{"compound": "RbB2F7", "space_group": "Cm", "method": "r2SCAN", "net moment [μB per atom]": 0.00}
{"compound": "Ba2CuO3", "space_group": "Immm", "method": "r2SCAN", "net moment [μB per atom]": 0.00}